{"compound": "low-density a-InGaZnO4 (ρ = 4.75 g/cm³)", "system": "O atom (bonded to 1 In, 1 Ga and 2 Zn; 3.79 Å from the defect) at interstitial H (charge +1; as a hydroxyl; nearest metals In at 2.6 Å, In at 2.6 Å, In at 3.0 Å, Ga at 3.0 Å and Zn at 3.3 Å)", "method": "r²SCAN", "remark": "such values missed their lab check; a learned potential made the glass", "oxygen-17 quadrupolar coupling C_Q [MHz]": 2.98, "asymmetry parameter η of the electric field gradient tensor": 0.10}
{"compound": "a-In-Ga-O (cation ratio In:Ga = 3:1)", "system": "O atom (bonded to 3 In and 1 Ga; 3.29 Å from the defect) at interstitial H (charge -1; as a hydroxyl; nearest metals In at 2.6 Å, In at 2.8 Å, In at 2.8 Å, In at 2.9 Å and Ga at 3.0 Å)", "method": "LAK on r2SCAN geometries", "remark": "such values missed their lab check; a learned potential made the glass; the structure isn't a minimum in HSE06; it may ionize in a larger cell; metals trap two of the electrons, and in HSE06 such forms are almost never as stable as charge +1; includes a lasting rearrangement of the glass", "oxygen-17 quadrupolar coupling C_Q [MHz]": -2.39}
{"compound": "amorphous In-Ga-Zn-O (In:Ga:Zn = 1:2:1)", "system": "O atom (bonded to 2 Ga and 1 Zn; 3.85 Å from the defect) at interstitial H (charge -1; as H on metal; nearest metals Zn at 1.5 Å, Ga at 2.1 Å, In at 3.3 Å, Zn at 3.4 Å and Ga at 3.5 Å)", "method": "LAK on r2SCAN geometries", "remark": "such values missed their lab check; a learned potential made the glass; usually not the lowest form at this charge; includes a lasting rearrangement of the glass", "oxygen-17 quadrupolar coupling C_Q [MHz]": 5.68}